With rMS-RPBEl, we obtain for a neutral Hg vacancy (site 1 of 3) in Hg4Se3Te in Pmn21 (32-atom cell) (remark: doubtful: the moment doesn't fit the electron count, so bands are partly filled on this k-mesh) a total spin moment per cell of 1.203 μB and a maximum atom-resolved spin moment of 0.062 μB. Calculations on the In_Hg defect in rubidium potassium mercury phosphide Rb₂K₂HgP₂ in R3̄m (on 1 of 4 sublattice sites) with DFT-LDA (remark: doubtful) yield a total spin moment per cell of 0.238 μB and a maximum atom-resolved spin moment of 0.022 μB. With r2SCAN meta-GGA, we obtain for N substituting for O (5-fold site) in Li3TaO4 in P2/c (1 in 16) (remark: doubtful) a total spin moment per cell of 1 μB. Calculations on the Si_N defect (site 1 of 3) in indium gallium aluminum nitride InGa₃Al₂N₆ in C2 (on 1 of 18 sublattice sites) with r2SCAN meta-GGA yield a total spin moment per cell of 1 μB and a maximum atom-resolved spin moment of 0.210 μB. Calculations on the V_As⁰ defect (site 2 of 2) in Al1 As2 Ga6 P5 in Cm (periodic cell with 42 atoms) with r2SCAN+D3(BJ)-ATM yield a total spin moment per cell of 1 μB and a maximum atom-resolved spin moment of 0.180 μB. With r2SCAN+D3(BJ), we obtain for the Nb_Ti defect in S2 Se2 Sn1 Ti1 in P3̄m1 (on 1 of 4 sublattice sites) (remark: doubtful) a total spin moment per cell of 1 μB and a maximum atom-resolved spin moment of 0.435 μB. With r2SCAN+rVV10, we obtain for the Co_Pt defect in barium platinum arsenide Ba₃PtAs₄ in C2/m (on 1 of 5 sublattice sites) (remark: doubtful: the moment doesn't fit the electron count, so bands are partly filled on this k-mesh) a total spin moment per cell of 2.667 μB and a maximum atom-resolved spin moment of 1.774 μB. With GGA-PBEsol, we obtain for the Bi_Te defect in silver mercury indium telluride AgHg₂InTe₄ in I4̄2m (on 1 of 16 sublattice sites) (remark: doubtful) a total spin moment per cell of 0.428 μB and a maximum atom-resolved spin moment of 0.073 μB. Calculations on the Zn_Al defect (site 2 of 2) in barium aluminum oxide BaAl₄O₇ in C2/c (on 1 of 8 sublattice sites) with WC yield a total spin moment per cell of 1 μB and a maximum atom-resolved spin moment of 0.219 μB. Calculations on Cd3 Cl8 K3 O1 in P1 (large pair separation) with TASK yield a total spin moment per cell of 2 μB and a maximum atom-resolved spin moment of 0.789 μB. With r2SCAN meta-GGA, we obtain for a neutral Sn vacancy (site 1 of 2) in Sn3GeO8 in C222 (36-atom cell) a total spin moment per cell of 4 μB and a maximum atom-resolved spin moment of 0.746 μB. With PBEsol+SOC, we obtain for Ti substituting for Bi in Bi2Si3O9 in P63/m (1 in 4) a total spin moment per cell of 0.994 μB, a maximum atom-resolved spin moment of 0.793 μB and a maximum magnitude of the site-projected orbital moment of 0.003 μB. Calculations on the V_Sr⁰ defect (site 1 of 3) in strontium gadolinium oxide Sr₃Gd₄O₉ in R3 (periodic cell with 32 atoms) with r2SCAN meta-GGA yield a total spin moment per cell of 54 μB and a maximum atom-resolved spin moment of 6.920 μB. With BEEF-vdW, we obtain for a neutral H interstitial in CaInCl3 in Cmcm (30-atom cell) a total spin moment per cell of 1 μB and a maximum atom-resolved spin moment of 0.256 μB. Calculations on the Li_Mn defect (next to 4 Co and 4 Mn) in Mn-Co-Al compound Mn₂CoAl in F4̄3m (on 1 of 16 sublattice sites) with vdW-DF-cx (remark: doubtful: the moment doesn't fit the electron count, so bands are partly filled on this k-mesh) yield a total spin moment per cell of 53.86 μB and a maximum atom-resolved spin moment of 3.187 μB. Calculations on the Ge_N defect (4-fold site) in B1 Mg3 N3 in P6₃/mmc (on 1 of 18 sublattice sites) with PBEsol+SOC yield a total spin moment per cell of 1.002 μB, a maximum atom-resolved spin moment of 0.277 μB and a maximum magnitude of the site-projected orbital moment of 0.051 μB. With GAM, we obtain for the Cu_Al defect (site 2 of 2) in rhombohedral Al₄C₃ (on 1 of 16 sublattice sites) (remark: doubtful: the moment doesn't fit the electron count, so bands are partly filled on this k-mesh) a total spin moment per cell of 0.583 μB and a maximum atom-resolved spin moment of 0.108 μB. With r2SCAN+rVV10, we obtain for the Se_As defect in sodium aluminum arsenide Na₃AlAs₂ in Ibam (on 1 of 16 sublattice sites) (remark: doubtful: the moment doesn't fit the electron count, so bands are partly filled on this k-mesh) a total spin moment per cell of 0.500 μB and a maximum atom-resolved spin moment of 0.033 μB. Calculations on Rh substituting for Fe (site 2 of 2) in FeSi2 in Cmce (1 in 8) with BLYP yield a total spin moment per cell of 0.999 μB and a maximum atom-resolved spin moment of 0.304 μB. With GGA-PBEsol, we obtain for Co substituting for Rh in Ir2Rh in Immm (1 in 9) (remark: doubtful) a total spin moment per cell of 0.468 μB. With r2SCAN+D3(BJ)-ATM, we obtain for the F_O defect (site 3 of 6) in zinc indium vanadium oxide ZnIn₂VO₆ in P1 (on 1 of 18 sublattice sites) a total spin moment per cell of 4 μB and a maximum atom-resolved spin moment of 1.598 μB. Calculations on a neutral As vacancy in Al4PAsSb2 in I-4 (40-atom cell) with GGA-PBEsol (remark: doubtful: the moment doesn't fit the electron count, so bands are partly filled on this k-mesh) yield a total spin moment per cell of 0.556 μB and a maximum atom-resolved spin moment of 0.026 μB. Calculations on the Cu_W defect in scheelite-type SrWO₄ (on 1 of 8 sublattice sites) with r2SCAN+rVV10 yield a total spin moment per cell of 5 μB and a maximum atom-resolved spin moment of 0.981 μB. With GGA-PBEsol, we obtain for a neutral Y vacancy (next to 6 Se) in Y2Tl2SSe3 in P3m1 (32-atom cell) (remark: doubtful) a total spin moment per cell of 0.103 μB and a maximum atom-resolved spin moment of 0.015 μB.